non-crystalline In–Ga–Zn oxide with [In]:[Ga]:[Zn] = 4:2:3, O atom (bonded to 1 Ga and 2 Zn; 2.65 Å from the defect) at interstitial H (charge -1; as H on metal; nearest metals Zn at 1.7 Å, In at 2.0 Å, Zn at 2.4 Å, Ga at 3.2 Å and In at 3.2 Å) by LAK on r2SCAN geometries (remark: such values missed their lab check; a learned potential made the glass; usually not the lowest form at this charge; the sign means little, as η is near 1) -> ¹⁷O quadrupole coupling constant (C_Q) 4.70 MHz
glassy InGaZnO4, O atom (bonded to 1 Ga and 2 Zn; 2.55 Å from the defect) at interstitial H (charge -1; as H on metal; nearest metals In at 1.9 Å, Ga at 2.0 Å, Zn at 2.6 Å, Ga at 3.1 Å and Zn at 3.4 Å) by HSE06 on r2SCAN geometries (remark: such values missed their lab check; a learned potential made the glass; usually not the lowest form at this charge) -> ¹⁷O quadrupole coupling constant (C_Q) 2.83 MHz
amorphous oxide of In and Zn in the atomic ratio 1:1, O atom (bonded to 3 In and 1 Zn at 1.93 to 2.27 Å), defect-free quenched configuration #3 by LAK on r2SCAN geometries (remark: such values missed their lab check; a learned potential made the glass) -> ¹⁷O quadrupole coupling constant (C_Q) 1.99 MHz
non-crystalline In–Ga–Zn oxide with [In]:[Ga]:[Zn] = 1:2:1, O atom (neighbours In at 2.05 Å (which has 5 O), In at 2.09 Å (6 O), Zn at 2.10 Å (4 O), In at 2.56 Å (5 O); 2.44 Å from the defect) at interstitial H (charge -1; as H on metal; nearest metals Zn at 1.7 Å, In at 2.0 Å, In at 2.6 Å, Zn at 3.0 Å and Ga at 3.1 Å) by r2SCAN (remark: such values missed their lab check; a learned potential made the glass; usually not the lowest form at this charge) -> ¹⁷O quadrupole coupling constant (C_Q) -2.77 MHz, asymmetry parameter of the nuclear quadrupole interaction 0.51
amorphous oxide of Ga and Zn in the atomic ratio 1:2, O atom (bonded to 1 Ga and 3 Zn; 3.40 Å from the defect) at interstitial H (charge -1; as a hydroxyl; nearest metals Zn at 2.3 Å, Zn at 2.4 Å, Ga at 2.6 Å, Ga at 2.6 Å and Ga at 2.9 Å) by LAK on r2SCAN geometries (remark: such values missed their lab check; a learned potential made the glass; metals trap two of the electrons, and in HSE06 such forms are almost never as stable as charge +1) -> ¹⁷O quadrupole coupling constant (C_Q) 1.92 MHz
amorphous oxide of In and Ga in the atomic ratio 1:5, O atom (bonded to 1 In and 2 Ga; 3.77 Å from the defect) at an O vacancy (charge +2; the missing O was bonded to 2 In and 2 Ga; nearest metals Ga at 2.0 Å, In at 2.4 Å, In at 3.0 Å, Ga at 3.1 Å and In at 3.3 Å) by LAK on r2SCAN geometries (remark: such values missed their lab check; a learned potential made the glass; includes a lasting rearrangement of the glass) -> ¹⁷O quadrupole coupling constant (C_Q) 5.04 MHz
amorphous In-Ga-Zn oxide (In:Ga:Zn = 10:1:1), O atom (bonded to 4 In; 3.04 Å from the defect) at an O vacancy holding one H (charge -1; as H on metal; the missing O was bonded to 3 In; nearest metals In at 2.1 Å, In at 2.1 Å, In at 3.1 Å, In at 3.6 Å and Ga at 3.7 Å) by LAK on r2SCAN geometries (remark: such values missed their lab check; a learned potential made the glass; it may ionize in a larger cell; metals trap two of the electrons, and in HSE06 such forms are almost never as stable as charge +1; includes a lasting rearrangement of the glass) -> ¹⁷O quadrupole coupling constant (C_Q) 1.65 MHz
amorphous oxide of In and Ga in the atomic ratio 1:1, O atom (bonded to 2 In and 2 Ga; 3.56 Å from the defect) at interstitial H (charge -1; as a hydroxyl; nearest metals Ga at 2.4 Å, Ga at 2.4 Å, Ga at 2.6 Å, In at 2.9 Å and In at 3.1 Å) by r2SCAN (remark: such values missed their lab check; a learned potential made the glass; it may ionize in a larger cell; metals trap two of the electrons, and in HSE06 such forms are almost never as stable as charge +1; includes a lasting rearrangement of the glass) -> ¹⁷O quadrupole coupling constant (C_Q) 3.95 MHz, asymmetry parameter of the nuclear quadrupole interaction 0.25
amorphous In-Ga-Zn oxide (In:Ga:Zn = 5:1:6), O atom (bonded to 1 In, 1 Ga and 2 Zn at 1.83 to 2.34 Å), defect-free, quenched sample 2 by r2SCAN with semicore states (remark: such values missed their lab check; a learned potential made the glass) -> ¹⁷O quadrupole coupling constant (C_Q) -1.86 MHz
amorphous oxide of In and Zn in the atomic ratio 1:2, O atom (bonded to 3 Zn; 3.07 Å from the defect) at interstitial H (charge -1; as a hydroxyl; nearest metals Zn at 2.5 Å, Zn at 2.5 Å, Zn at 2.7 Å, In at 2.9 Å and Zn at 3.1 Å) by r2SCAN (remark: such values missed their lab check; a learned potential made the glass; it may ionize in a larger cell; metals trap two of the electrons, and in HSE06 such forms are almost never as stable as charge +1; includes a lasting rearrangement of the glass) -> ¹⁷O quadrupole coupling constant (C_Q) 4.19 MHz, asymmetry parameter of the nuclear quadrupole interaction 0.36
amorphous oxide of In and Zn in the atomic ratio 2:1, O atom (bonded to 2 In and 1 Zn at 1.92 to 2.07 Å), defect-free quenched configuration #1 by r2SCAN with semicore states (remark: such values missed their lab check; a learned potential made the glass) -> ¹⁷O quadrupole coupling constant (C_Q) 5.38 MHz
non-crystalline In–Ga–Zn oxide with [In]:[Ga]:[Zn] = 1:3:6, O atom (bonded to 1 Ga and 3 Zn; 2.78 Å from the defect) at interstitial H (charge -1; as a hydroxyl; nearest metals Zn at 2.5 Å, Zn at 2.5 Å, Zn at 2.6 Å, Zn at 2.8 Å and Zn at 3.0 Å) by r2SCAN (remark: such values missed their lab check; a learned potential made the glass; it may ionize in a larger cell; metals trap two of the electrons, and in HSE06 such forms are almost never as stable as charge +1; the sign means little, as η is near 1) -> ¹⁷O quadrupole coupling constant (C_Q) 2.71 MHz, asymmetry parameter of the nuclear quadrupole interaction 0.91
non-crystalline In–Ga–Zn oxide with [In]:[Ga]:[Zn] = 2:3:1, O atom (bonded to 1 In, 2 Ga and 1 Zn at 1.85 to 2.29 Å), defect-free quenched configuration #2 by LAK on r2SCAN geometries (remark: such values missed their lab check; a learned potential made the glass) -> ¹⁷O quadrupole coupling constant (C_Q) -2.32 MHz
non-crystalline In–Ga–Zn oxide with [In]:[Ga]:[Zn] = 5:1:3, O atom (bonded to 2 In and 1 Zn; to 2 In and 2 Zn without the defect; 3.53 Å from the defect) at an O vacancy (charge +2; the missing O was bonded to 1 Ga and 2 Zn; nearest metals Zn at 2.4 Å, Zn at 2.5 Å, Ga at 2.7 Å, In at 2.9 Å and Ga at 3.4 Å) by HSE06 on r2SCAN geometries (remark: such values missed their lab check; a learned potential made the glass) -> ¹⁷O quadrupole coupling constant (C_Q) 4.16 MHz
non-crystalline In–Ga–Zn oxide with [In]:[Ga]:[Zn] = 2:1:2, O atom (bonded to 3 In and 1 Zn; 3.52 Å from the defect) at an O vacancy (charge 0; the missing O was bonded to 1 In, 1 Ga and 1 Zn; nearest metals Zn at 1.7 Å, In at 1.8 Å, Ga at 2.4 Å, Zn at 2.9 Å and In at 3.2 Å) by LAK on r2SCAN geometries (remark: such values missed their lab check; a learned potential made the glass) -> ¹⁷O quadrupole coupling constant (C_Q) -1.89 MHz
amorphous oxide of In and Ga in the atomic ratio 3:1, O atom (bonded to 3 In and 1 Ga; 3.50 Å from the defect) at an O vacancy holding one H (charge +1; as H on metal; the missing O was bonded to 1 In and 2 Ga; nearest metals Ga at 2.1 Å, In at 2.3 Å, Ga at 2.7 Å, Ga at 3.3 Å and In at 3.5 Å) by HSE06 on r2SCAN geometries (remark: such values missed their lab check; a learned potential made the glass) -> ¹⁷O quadrupole coupling constant (C_Q) -2.61 MHz